Calculated properties

At the DFT (r2SCAN) level, AlRuB(1 3 1) surface (Cmcm, orthorhombic) shows a surface energy of 1.0 J/m². At the r2SCAN+rVV10 level, the (010) surface of MgGa2SiAs4 (Pmn21) shows a surface energy of 0.7 J/m². At the DFT (r2SCAN) level, Si5C6(01-12) surface (R-3c, rhombohedral) (remark: may be polar) shows a surface energy of 2.7 J/m². At the DFT (r2SCAN) level, Co4KTe4(0 0 1) surface (Amm2, orthorhombic) (remark: may be polar) shows a surface energy of 0.3 J/m². According to DFT-PBEsol, NiYbC2(1 1 1) surface (Amm2, orthorhombic) has a surface energy of 1.5 J/m². According to DFT (r2SCAN), RbTeO3(1 1 0) surface (I4mm, tetragonal) has a surface energy of 0.3 J/m². According to DFT-PBEsol, Ti5PS4(10-11) surface (P-6m2, hexagonal) has a surface energy of 1.8 J/m². At the DFT (r2SCAN) level, the (12-32) surface of Rb6Bi2O (R-3) shows a surface energy of 0.2 J/m². According to r2SCAN+rVV10, Zr2Se5S(1 0 2) surface (Pm, monoclinic) has a surface energy of 0.3 J/m². According to r2SCAN+rVV10, Re8Hf3Pt3Se12S16(1 0 2) surface (P-1, triclinic) has a surface energy of 1.1 J/m². According to DFT-PBEsol, TaTiO4(1 0 1) surface (I-4m2, tetragonal) has a surface energy of 0.9 J/m². At the DFT (r2SCAN) level, Rh2Si(1 1 2) surface (Pnma, orthorhombic) shows a surface energy of 2.1 J/m². According to DFT (r2SCAN), the (011) surface of Y3NbO7 (C2221) has a surface energy of 0.9 J/m². At the DFT (r2SCAN) level, Ga2CuMn4(1 0 5) surface (I4/mmm, tetragonal) shows a surface energy of 1.4 J/m². At the DFT (r2SCAN) level, Al4MgTe7(1 0 0) surface (C2, monoclinic) shows a surface energy of 0.4 J/m². At the DFT (r2SCAN) level, AlCo2Si2(20-21) surface (P3m1, trigonal) (nonmagnetic calculation) shows a surface energy of 2.1 J/m².